orthorhombic Pt3TiSc2 (Immm)
functional: r2SCAN
field gradient Vzz (Sc): -1.18 ×10²¹ V/m²
field gradient's asymmetry (Sc): 0.88
quadrupole coupling size (Sc): 6.26 MHz
highest NQR line (Sc): 1.23 MHz
field gradient Vzz (Ti): 2.43 ×10²¹ V/m²
field gradient's asymmetry (Ti): 0.28

orthorhombic MnP3O9 (Pccn)
functional: r²SCAN+U
largest spin moment within a sphere: 3.35 μB
mean spin splitting in the top 1 eV of filled states: 0.016 eV
mean spin splitting in the bottom 1 eV of empty states: 0.12 eV
best other order less best altermagnet: 0.3 meV per magnetic atom